First-principles data

1. rhombohedral perovskite LaAlO3: PBE+D3(BJ) computed bandgap 4.03 eV [measured: band gap 5.6 eV (perovskite)]